In the lab, Si (Fd-3m) shows a smallest direct gap of 3.4 eV (298 K, at Γ).
Q: What does HSE06@PBE give for c-Si?
A: The calculated lowest direct bandgap is 3.291 eV.

Q: What does PBE0@PBE give for a freestanding sheet of CdI2-type HfS2 (2 layers)?
A: The calculated lowest direct bandgap is 3.768 eV.